First-principles data

According to MACE-MPA-0 (machine-learned potential), PdSnSe₄ [P2₁/c, #14] (remark: doubtful: it includes the strain energy of another functional's geometry) has a formation energy of -0.23 eV/atom.

According to r²SCAN, WIr₂Ga [P4/mmm, #123] has a formation energy of -0.40 eV/atom.

At the r²SCAN level, CoCu11 [C2/m] shows a formation energy of 0.04 eV/atom.

At the mBEEF level, TiSn₂Pt₂Se₁₀ [P3m1, #156] (remark: doubtful: it includes the strain energy of another functional's geometry) shows a formation energy of -0.49 eV/atom.

According to r²SCAN, Ag₂ZnSnS₄ [P4̄2c, #112] has a formation energy of -0.49 eV/atom.

At the WC level, PbCdSn₂S₄ [I4/mmm, #139] (remark: doubtful: it includes the strain energy of another functional's geometry) shows a formation energy of -0.48 eV/atom.

At the SevenNet-l3i5 (machine-learned potential) level, PbPtO₄ [P2/m, #10] shows a formation energy of -0.62 eV/atom.

According to GGA-PBEsol, MnZnF₄ [P1, #1] (remark: not the ground state) has a formation energy of -2.26 eV/atom.

At the r²SCAN level, PbSnCdSe₃ [Imm2, #44] shows a formation energy of -0.56 eV/atom.

According to GGA-PBEsol, Cd2Zn4Se3Te3 [P3m1] has a formation energy of -0.47 eV/atom.

According to PET-OMat-S (machine-learned potential), Cr2NbWN4 [P3m1] has a formation energy of -0.48 eV/atom.

At the rMS-RPBEl level, Y₂S₂Se [R3̄m, #166] (remark: doubtful: it includes the strain energy of another functional's geometry) shows a formation energy of -1.98 eV/atom.